Simulation summary

PBEsol gives orthorhombic ZrTaTi2Si4 (space group Cmmm) ((001) plane strained biaxially by -0.75%) a mean density of states in a window of roughly ±0.2 eV centred on E_F of 0.570 states/eV per atom, a strain energy E_s of 0.707 meV per atom and a mean in-plane stress (negative in compression) of -0.785 GPa.
r²SCAN predicts that hexagonal GeZnSSe (space group P-6m2) has a mean density of states in a window of roughly ±0.2 eV centred on E_F of 0.263 states/eV per atom.